Calculated properties

r2SCAN+rVV10 run on baryte (BaSO4) finished: net magnetization = 0.00 Bohr magnetons per atom
HSE06 hybrid DFT run on BaLa2MnS5 (I4/mcm) finished: calculated min. direct gap = 2.33 eV
r2SCAN meta-GGA run on PtCu6 (21-37) (R-3m) finished: work function φ = 4.80 eV
HSE06 hybrid DFT run on NaAgSbAs (Pna2_1) finished: net magnetization = 0.00 Bohr magnetons per atom
r2SCAN, initial state alone run on CsTaW6SbO24(NO2) (P1), element: O finished: average O 1s binding energy in the initial-state approximation = 527.15 eV, maximum O 1s BE difference between sites (initial-state estimate) = 7.15 eV
r2SCAN meta-GGA run on Ca2YNi (Cmcm) finished: current spin polarization P (majority minus minority) = 0.00 %, ħω_p (minimum over directions) = 2.42 eV, maximum plasma frequency over all directions = 3.05 eV, ρ0λ = 23.1 10⁻¹⁶ Ω m², ρλ along the best axis = 20.5 10⁻¹⁶ Ω m², resistivity scaling figure of merit ρ0 × λ (worst axis) = 29.0 10⁻¹⁶ Ω m²
r2SCAN+rVV10 run on LiScAl2 (311) (Fm-3m) finished: work function φ = 3.58 eV
r2SCAN meta-GGA run on Sc3ZnN (Pm-3m) finished: calculated band gap Eg = 0.00 eV
r2SCANh, of the electrons alone, at long wavelengths run on Sr2MgZn(CN2)4 (Pban) finished: birefringence magnitude = 0.420, optical index n = 1.853
r2SCAN meta-GGA run on Cs8Zn3BeTi4O16 (C2) finished: formation enthalpy = -2.44 eV per atom
r2SCAN meta-GGA run on La2HgThO6 (R-3m) finished: formation enthalpy = -3.23 eV per atom
r2SCAN meta-GGA run on CsFe3Te3 (P-3) finished: calculated density = 5.59 g/cm^3, E_compound − E_competing phases = 81 meV/atom, cohesion energy = 3.45 eV per atom